With DFT (LDA), we obtain for a neutral H interstitial defect in Zn<sub>3</sub>STe<sub>2</sub> (P6<sub>3</sub>mc, No. 186) (36-atom supercell, referenced to the pure elements) (remark: doubtful: it includes the strain energy of another functional's geometry) a formation enthalpy of 0.88 eV.

Calculations on a neutral As-on-P antisite (site 4 of 7) in Ga8P7As (P1) (32-atom cell, from the pure elements) with DFT-r2SCAN yield a formation enthalpy of 0.17 eV.

With DFT-r2SCAN, we obtain for a neutral O monovacancy (2-fold site) in Mo<sub>2</sub>NaCs<sub>3</sub>O<sub>8</sub> (P-3m1, No. 164) (28-atom supercell, referenced to the pure elements) a formation enthalpy of 5.06 eV.

Calculations on a neutral S monovacancy (site 4 of 4) in Y<sub>5</sub>S<sub>7</sub> (C2/m, No. 12) (36-atom simulation cell, S-rich chemical potentials) with DFT-r2SCAN yield a formation enthalpy of 4.91 eV.

Calculations on a neutral Ga interstitial in Ga<sub>4</sub>TeSe<sub>3</sub> (P2<sub>1</sub>/m, No. 11) (32-atom supercell, referenced to the pure elements) with HSE06+D3(BJ) (remark: doubtful: it includes the strain energy of another functional's geometry) yield a formation enthalpy of 1.75 eV.

With DFT (LDA), we obtain for a neutral Zn monovacancy (site 2 of 6) in Zn<sub>6</sub>S<sub>5</sub>Se (Pm, No. 6) (24-atom supercell, referenced to the pure elements) (remark: doubtful: it includes the strain energy of another functional's geometry) a formation enthalpy of 3.91 eV.

Calculations on a neutral C monovacancy (site 3 of 6) in ZrHf<sub>2</sub>Al<sub>4</sub>C<sub>6</sub> (R3m, No. 160) (52-atom supercell, referenced to the pure elements) with DFT-r2SCAN yield a formation enthalpy of 1.23 eV.

Calculations on a neutral Ti vacancy in TiSi (Cmmm) (32-atom cell, Ti-rich) with DFT-r2SCAN yield a formation enthalpy of 1.51 eV.

With MS-PBEl, we obtain for a neutral As monovacancy (next to 3 Os and 6 Zr) in OsZrAs (P31m, No. 157) (27-atom supercell, referenced to the pure elements) (remark: doubtful: it includes the strain energy of another functional's geometry) a formation enthalpy of 3.47 eV.

With mBEEF, we obtain for a neutral Ir monovacancy in IrTaHf<sub>2</sub> (P4/mmm, No. 123) (32-atom supercell, referenced to the pure elements) (remark: doubtful: it includes the strain energy of another functional's geometry) a formation enthalpy of 2.36 eV.

Calculations on a neutral Pd monovacancy (site 5 of 5) in BiAuPd<sub>14</sub> (P4/mmm, No. 123) (32-atom supercell, referenced to the pure elements) with N12 (remark: doubtful: it includes the strain energy of another functional's geometry) yield a formation enthalpy of 1.40 eV.

Calculations on a neutral Zr vacancy in Zr4FeGa (P4/mcc) (24-atom cell, from the pure elements) with MACE-MPA-0 (machine-learned potential) yield a formation enthalpy of 2.79 eV.

With DFT-PBEsol, we obtain for a neutral In-on-Al antisite defect (site 3 of 3) in Al<sub>3</sub>GaInSb<sub>5</sub> (Imm2, No. 44) (50-atom supercell, referenced to the pure elements) a formation enthalpy of 0.13 eV.

Calculations on a neutral Cu monovacancy in TiCu<sub>2</sub>Li<sub>2</sub>S<sub>4</sub> (I-42m, No. 121) (36-atom supercell, referenced to the pure elements) with DFT-r2SCAN yield a formation enthalpy of 1.34 eV.

With DFT-HSE06, we obtain for a neutral Sc monovacancy in Sc<sub>2</sub>CaSiN<sub>4</sub> (Cmcm, No. 63) (48-atom supercell, referenced to the pure elements) (remark: doubtful: it includes the strain energy of another functional's geometry) a formation enthalpy of 11.00 eV.

Calculations on a neutral N interstitial in NbHf<sub>4</sub>N<sub>4</sub> (I4/m, No. 87) (36-atom supercell, referenced to the pure elements) with vdW-DF3-opt1 (remark: doubtful: it includes the strain energy of another functional's geometry) yield a formation enthalpy of -2.85 eV.